DFT results

With HSE06, we obtain for the Si_Hf–Y_Hf center in monoclinic hafnia (charge 0, spin 1/2, about C1 symmetry, nucleus: Hf with 7 O at 2.05 to 2.23 Å, 2.16 Å from the atom with the most spin) (remark: a lower, rearranged state exists) an atomic spin population (Voronoi partitioning) of -0.005 electrons and a d-projected spin magnetization within the atom's PAW sphere of -0.004 electrons.

With PBEsol on HSE06 geometries, we obtain for a Hf_Al center in theta-aluminum oxide (charge 0, spin 1/2, on the Al site with 6 O at a mean 1.93 Å, about Cs symmetry, nucleus: Al with 4 O at 1.76 to 1.79 Å, 3.0 Å from the atom with the most spin, mean of 2 alike) an atomic spin population (Voronoi partitioning) of 0.086 electrons.

With r²SCAN on HSE06 geometries, we obtain for vanadium (V, which isn't a vacancy) on C's site in C (Fd-3m) (charge 0, spin 1/2, about D2d symmetry, nucleus: C with 4 C at 1.54 to 1.56 Å, 2.97 Å from the atom with the most spin, mean of 4 alike) an atomic spin population (Voronoi partitioning) of -0.001 electrons.

With PBEsol on HSE06 geometries, we obtain for the Ga_As–Te_As center in zinc-blende gallium arsenide (charge 0, spin 1/2, about Cs symmetry, nucleus: Te with 4 Ga at 2.67 to 2.77 Å, part of the defect, 3.94 Å from the atom with the most spin) an atomic spin population (Voronoi partitioning) of 0.044 electrons.

With r²SCAN on HSE06 geometries, we obtain for the Au_Si–Feᵢ center in diamond cubic silicon (Fd3̄m) (charge 0, spin 3/2, about Cs symmetry, nucleus: Si with 3 Si at 2.34 to 2.39 Å, 1 Au at 2.47 Å and 1 Fe at 2.57 Å, 2.57 Å from the atom with the most spin, mean of 2 alike) an atomic spin population (Voronoi partitioning) of -0.003 electrons.

Calculations on the Al_Zr–Ta_Zr center in baddeleyite (zirconium dioxide) (charge -1, spin 1/2, about C1 symmetry, nucleus: Ta with 7 O at 2.02 to 2.23 Å, part of the defect and with the most spin) with HSE06 yield an atomic spin population (Voronoi partitioning) of 0.602 electrons, a spin-up minus spin-down s occupation in the atom's PAW sphere of 0.072 electrons, a l = 1 component of the spin population in the atom's PAW sphere of 0.002 electrons, a d-projected spin magnetization within the atom's PAW sphere of 0.589 electrons and a f-orbital spin population in the atom's PAW sphere of 0.001 electrons.

Calculations on the Cd_Ga–Cd_Ga center in zinc-blende gallium phosphide (charge -1, spin 1/2, about C2v symmetry, nucleus: P with 4 Ga at 2.35 to 2.36 Å, 6.61 Å from the atom with the most spin, mean of 4 alike) with HSE06 yield an atomic spin population (Voronoi partitioning) of 0.012 electrons and a l = 1 component of the spin population in the atom's PAW sphere of 0.008 electrons.

With DD-PBE0 on HSE06 geometries, we obtain for the Al_Zr–W_Hf center in HfZrO₄ (HZO) (Pc) (polar orthorhombic phase, Hf and Zr in alternate (001) planes, charge -3, spin 1, about C1 symmetry, nucleus: W with 6 O at 2.09 to 2.26 Å and 1 Zr at 2.77 Å, part of the defect and with the most spin) an atomic spin population (Voronoi partitioning) of 1.568 electrons.

With r²SCAN on HSE06 geometries, we obtain for In on P's site in zinc-blende InP (F-43m) (charge +1, spin 3/2, about Td symmetry, nucleus: P with 4 In at 2.55 to 2.56 Å, 8.38 Å from the atom with the most spin, mean of 12 alike) an atomic spin population (Voronoi partitioning) of 0.017 electrons.

Calculations on the W_In–v_In center in InGaZnO₄ (IGZO) (P2/m) (Ga and Zn ordered in rows, charge -1, spin 1/2, on the In site with 6 O at a mean 2.19 Å and the In site with 6 O at a mean 2.19 Å, about C1 symmetry, nucleus: W with 6 O at 1.81 to 2.16 Å, part of the defect and with the most spin) with DD-PBE0 on HSE06 geometries (remark: sensitive to the k-mesh) yield an atomic spin population (Voronoi partitioning) of 0.764 electrons.

With r²SCAN on HSE06 geometries, we obtain for a Re_Ga center in α-gallium nitride (charge +3, spin 1/2, about Cs symmetry, nucleus: Re with 4 N at 1.86 to 1.88 Å, part of the defect and with the most spin) an atomic spin population (Voronoi partitioning) of 0.628 electrons.

With HSE06, we obtain for the Ca_Ga–v_O center in β-gallium(III) oxide (charge +2, spin 1/2, on the Ga site with 4 O at a mean 1.84 Å and the O site with 3 Ga at a mean 1.91 Å, about C1 symmetry, nucleus: Ga with 6 O at 1.92 to 2.08 Å, 2.06 Å from the atom with the most spin) an atomic spin population (Voronoi partitioning) of -0.006 electrons, a spin-up minus spin-down s occupation in the atom's PAW sphere of -0.003 electrons and a l = 1 component of the spin population in the atom's PAW sphere of -0.006 electrons.

With HSE06, we obtain for the Si_La–Y_La center in A-type lanthana (charge 0, spin 1/2, about Cs symmetry, nucleus: Y with 7 O at 2.19 to 2.96 Å and 1 Si at 3.19 Å, part of the defect and with the most spin) (remark: this charge is never the stable one) an atomic spin population (Voronoi partitioning) of 0.128 electrons, a spin-up minus spin-down s occupation in the atom's PAW sphere of 0.005 electrons, a l = 1 component of the spin population in the atom's PAW sphere of 0.010 electrons, a d-projected spin magnetization within the atom's PAW sphere of 0.083 electrons and a f-orbital spin population in the atom's PAW sphere of 0.003 electrons.

With PBEsol on HSE06 geometries, we obtain for a S-for-C substitution neighboring a vanadium-for-Si substitution in 4H-silicon carbide (P6₃mc) (4H polytype, charge 0, spin 3/2, on the quasi-cubic site of C and the quasi-cubic site of Si, about Cs symmetry, nucleus: Si with 4 C at 1.83 to 1.93 Å, 2.71 Å from the atom with the most spin, mean of 2 alike) an atomic spin population (Voronoi partitioning) of 0.036 electrons.

With r²SCAN on HSE06 geometries, we obtain for Hg on Al's site in wurtzite AlN (P63mc) (charge +1, spin 1, about Cs symmetry, nucleus: Al with 4 N at 1.87 to 1.89 Å, 1.89 Å from the atom with the most spin, mean of 2 alike) an atomic spin population (Voronoi partitioning) of -0.002 electrons.

Calculations on the Al_Si–Al_Si center in hafnon (hafnium silicate) (charge -1, spin 1/2, about Cs symmetry, nucleus: Al with 4 O at 1.70 to 1.81 Å, part of the defect, 1.81 Å from the atom with the most spin) with PBEsol on HSE06 geometries (remark: this charge is never the stable one) yield an atomic spin population (Voronoi partitioning) of -0.005 electrons.

With PBEsol on HSE06 geometries, we obtain for a Cr_Ti center in rutile titanium dioxide (P4₂/mnm) (charge 0, spin 1, about C2 symmetry, nucleus: Ti with 6 O at 1.90 to 2.01 Å, 2.93 Å from the atom with the most spin, mean of 2 alike) an atomic spin population (Voronoi partitioning) of 0.015 electrons.

Calculations on a Mn_Ge center in germanium-I (at the measured lattice, charge -1, spin 2, about Cs symmetry, nucleus: Ge with 4 Ge at 2.43 to 2.45 Å, 4.04 Å from the atom with the most spin) with DD-PBE0 on HSE06 geometries yield an atomic spin population (Voronoi partitioning) of 0.008 electrons.

Calculations on interstitial H in ZrSiO4 (I41/amd) (charge 0, spin 1/2, about C1 symmetry, nucleus: O with 1 Si at 1.61 Å and 2 Zr at 2.19 Å, 2.19 Å from the atom with the most spin) with r²SCAN on HSE06 geometries (remark: this charge is never the stable one) yield an atomic spin population (Voronoi partitioning) of 0.040 electrons.

With r²SCAN on HSE06 geometries, we obtain for a Mn_Si center in sinoite (disilicon dinitride oxide) (charge -1, spin 2, about C1 symmetry, nucleus: Si with 1 O at 1.64 Å and 3 N at 1.68 to 1.74 Å, 3.16 Å from the atom with the most spin) an atomic spin population (Voronoi partitioning) of 0.011 electrons.

Calculations on the Al_Y–Hᵢ center in bixbyite yttria (charge +2, spin 1/2, on the Y site with 6 O at a mean 2.28 Å, about C1 symmetry, nucleus: Y with 6 O at 2.23 to 2.37 Å, 2.25 Å from the atom with the most spin) with r²SCAN on HSE06 geometries yield an atomic spin population (Voronoi partitioning) of -0.013 electrons.

With PBEsol on HSE06 geometries, we obtain for a Se_Si center in zinc-blende SiGe (an ordered alloy, charge +1, spin 1/2, about Td symmetry, nucleus: Si with 4 Ge at 2.40 Å, 5.92 Å from the atom with the most spin, mean of 12 alike) an atomic spin population (Voronoi partitioning) of 0.008 electrons.

Calculations on the Si_N–Ti_Si center in beta-silicon nitride (charge +3, spin 1, on the N site with 3 Si at a mean 1.74 Å, about Cs symmetry, nucleus: Si with 4 N at 1.70 to 1.76 Å, 2.8 Å from the atom with the most spin) with HSE06 yield an atomic spin population (Voronoi partitioning) of 0.009 electrons and a d-projected spin magnetization within the atom's PAW sphere of 0.003 electrons.

Calculations on a Tc_In center in bixbyite indium(III) oxide (charge +3, spin 1/2, on the In site with 6 O at a mean 2.19 Å, about C2 symmetry, nucleus: O with 1 Tc at 1.78 Å and 1 In at 2.40 Å, 1.78 Å from the atom with the most spin, mean of 2 alike) with r²SCAN on HSE06 geometries yield an atomic spin population (Voronoi partitioning) of -0.008 electrons.

Calculations on a Cd_Si center in low quartz (silica) (charge +2, spin 2, about C2 symmetry, nucleus: Si with 4 O at 1.60 to 1.63 Å, 3.59 Å from the atom with the most spin, mean of 2 alike) with r²SCAN on HSE06 geometries (remark: a lower, rearranged state exists; the ground state is unsure) yield an atomic spin population (Voronoi partitioning) of -0.001 electrons.